{"compound": "Ba12SrAu5", "space_group": "Immm", "method": "r2SCAN", "local magnetic moment on Sr [Bohr magnetons]": -0.08}
{"compound": "tetragonal Ba₂PdO₄", "space_group": "I4/mmm", "method": "r2SCAN", "local magnetic moment on Pd [Bohr magnetons]": 0.09}
{"compound": "tetragonal NiPd₆Cu", "space_group": "P4/mmm", "method": "r2SCAN", "local magnetic moment on Ni [Bohr magnetons]": 1.10}
{"compound": "cubic Sr₄CuTi₃O₁₂", "space_group": "Im3̄m", "method": "r2SCAN", "local magnetic moment on Cu [Bohr magnetons]": 0.75}
{"compound": "monoclinic Cs₃Bi₂PuS₆", "space_group": "C2/m", "method": "r²SCAN+rVV10", "local magnetic moment on Pu [Bohr magnetons]": 4.75}
{"compound": "tetragonal Ti₂Ni₉Al", "space_group": "P4/mmm", "method": "r2SCAN", "local magnetic moment on Ti [Bohr magnetons]": -0.04}
{"compound": "tetragonal Mo₂Pt₉Zn", "space_group": "P4/mmm", "method": "r2SCAN", "local magnetic moment on Mo [Bohr magnetons]": 1.04}
{"compound": "orthorhombic Sc₅Bi₂Sb₂", "space_group": "Cmce", "method": "r2SCAN", "local magnetic moment on Bi [Bohr magnetons]": -0.05, "local magnetic moment on Sb [Bohr magnetons]": -0.05}
{"compound": "triclinic NiMn₃Am₄O₁₂", "space_group": "P1̄", "method": "r²SCAN+U", "local magnetic moment on Ni [Bohr magnetons]": -1.64}
{"compound": "monoclinic Na₃CoF₇", "space_group": "Cm", "method": "r²SCAN+U", "local magnetic moment on Co [Bohr magnetons]": 0.84}
{"compound": "monoclinic CaLaNiFeO₆", "space_group": "Pc", "method": "r²SCAN+U", "local magnetic moment on Ni [Bohr magnetons]": 1.44, "local magnetic moment on Fe [Bohr magnetons]": 3.18}
{"compound": "tetragonal Y₄IrIn₃", "space_group": "P4/mmm", "method": "r2SCAN", "local magnetic moment on Ir [Bohr magnetons]": 0.14}